Simulation summary

PBE run on RuCoNiSi6 (ruthenium cobalt nickel silicide) (P3m1), +3% biaxial strain in (0001), no Poisson relaxation finished: DOS within ~0.2 eV of E_F = 0.389 states/eV per atom
PBEsol run on Mn-Co-Pd-Ni compound MnCoPd3Ni3 (P-4m2), -0.5% isotropic strain within the (001) plane finished: cell length a = 3.636 Å, length of lattice vector c = 7.468 Å, crystallographic density D_x = 10.25 g/cm^3, average nearest-neighbour interatomic distance = 2.571 Å, shortest Ni–neighbor distance in the first coordination shell = 2.571 Å, maximum distance from Ni to its first-shell neighbors = 2.622 Å